Hg₄O₂₅Ta₄Ti₆ (space group P-1, no. 2) (species: Hg, start: crystal) was studied in r²SCAN+U, where its mass that the first step gives off as Hg equals 9.1 %.